Simulation summary

cubic TiC (uniaxial strain ∥ [001]: +0.75%) was studied in r2SCAN meta-GGA, where its density equals 4.885 g/cc, its mean nearest-neighbour (NN) spacing equals 2.161 Å, its minimum distance from C to its nearest neighbors equals 2.161 Å, its largest C–ligand distance in the first coordination shell equals 2.180 Å and its ⟨ε_⊥⟩ equals -0.152 %. In experiments on unstrained TiC (Fm-3m), the density is 4.902 g/cm³ (pycnometer).
cubic ordered Mg0.875Zn0.125 [Fm-3m] was studied in SOGGA, where its bulk modulus equals 41 GPa.
Within r2SCAN meta-GGA, orthorhombic ordered Cs2AuSb0.5As0.5 [Amm2] (remark: without LO-TO splitting) is found to have a highest phonon wavenumber at q = 0 (without LO–TO splitting) of 201 cm^-1.
orthorhombic Sr2ZnO3 [Pnma] (+1% (100) biaxial strain) was studied in DFT (PBEsol), where its average volume per atom equals 14.5 Å³ per atom.
Within LDA (VWN), rhombohedral SrPtAuIn [R3m] is found to have a density of states within about 0.2 eV of the Fermi energy of 0.441 states/eV per atom and an average v_F of 7.340 10⁵ m/s.
Within HSE06+D3(BJ), monoclinic ordered Ta0.5Nb0.5OI3 [Cm] is found to have an average volume per atom of 29.4 Å³ per atom.
Within r2SCAN meta-GGA, tetragonal ordered Ba0.5Sr0.5TaO3 [P4/mmm] is found to have an electron-phonon resistivity at 300 K of 9.9 μΩ cm.
Within MS-PBEl, BaMg [Pm-3m] is found to have an average volume per atom of 42.4 Å³ per atom.
SrLaI5 [C2/c] was studied in DFT (PBEsol), where its max. Γ phonon freq. (computed cell) equals 143.3 cm^-1.
monoclinic ordered AgIn0.5Ga0.5SeTe [C2] was studied in B3PW91, where its computed minimum direct band gap equals 1.395 eV.
monoclinic GaBP2 [Cm] was studied in r2SCAN meta-GGA, where its density equals 3.812 g/cc, its mean nearest-neighbour (NN) spacing equals 2.074 Å, its a-axis lattice constant equals 6.090 Å, its lattice parameter b equals 10.55 Å, its lattice parameter c equals 5.796 Å and its conventional-cell β equals 90.06 degrees.
Cs4Na2AsP [P-6m2] was studied in PBEsol+D3(BJ), where its computed energy band gap equals 0.38 eV.